DFT-HSE06 predicts that Sc on Hf's site next to Ta on Hf's site in HfO2 (Pca21) (charge -1, spin 1/2, about C1 symmetry, nucleus: Hf with 7 O at 2.01 to 2.25 Å, 3.9 Å from the atom with the most spin) (remark: hardly checked against measurements for such a metal; the electron may be partly the host's own; the isotropic part lacks core polarization) has a principal ¹⁷⁷Hf hyperfine value (smallest in size) of 7.01 MHz, a principal ¹⁷⁷Hf hyperfine value (middle in size) of 7.10 MHz and a principal ¹⁷⁷Hf hyperfine value (largest in size) of 8.65 MHz.